DFT results

| Crystal | System | Functional | Remark | Spin-only total magnetic moment of the supercell, charge state +1 [μ_B] | d$_{min}$(Si–Si) across the vacancy, q = +1 [angstrom] | Largest Hirshfeld-projected spin on any one atom, an Si atom, charge state +1 [μ_B] |
|---|---|---|---|---|---|---|
| C-site vacancy close to the SiO$_2$/4H-SiC interface, model 3 with SiO$_2$ on both polar faces | 0.7 Å inside 4H-SiC from interface 2, where its C face (000$\bar{1}$) meets SiO$_2$, site bonded to 4 Si | HSE | one site in one model | 1 | 2.75 | 0.28 |